Calculated properties

Crystal & Functional & Remark & Result \\
\hline
the gas-phase insertion RuCl4 + SiF2 → Ru(SiClF2)Cl3 & CCSD(T)//ωB97X-D3(BJ) & the same calculation in ωB97M-V missed its lab check on transition metals' reaction enthalpies; a ground state's spin is unsure & molar reaction enthalpy Δ$_r$H at T = 298 K -289.1 kJ mol⁻¹ \\
gas-phase reaction CH3C(CH3)NCHCH2 → CH3C(CH3)NH + C2H2 & r²SCAN-D4//PBE0-D3(BJ) & not checked against measurements & enthalpy change for the reaction at 298 K 164.1 kJ mol⁻¹ \\
gas-phase oxidative addition Mo(EtCp)2 + HI → MoH(EtCp)2I & ωB97M-V//ωB97X-D3(BJ) & this method missed its lab check on transition metals' reaction enthalpies & molar reaction enthalpy Δ$_r$H at T = 298 K -187.0 kJ mol⁻¹; ΔG of reaction at 100 °C and 1 bar -121.7 kJ mol⁻¹; ΔG of reaction at 200 °C and 1 bar -103.9 kJ mol⁻¹; ΔG of reaction at 300 °C and 1 bar -86.0 kJ mol⁻¹; ΔG of reaction at 400 °C and 1 bar -68.3 kJ mol⁻¹ \\
gas-phase reaction MoO$_2$I$_2$ + HN(CH$_3$)$_2$ → MoO$_2$(N(CH$_3$)$_2$)I + HI & CCSD(T)//ωB97X-D3(BJ) & the same calculation in ωB97M-V missed its lab check on transition metals' reaction enthalpies & molar reaction enthalpy Δ$_r$H at T = 298 K 9.6 kJ mol⁻¹ \\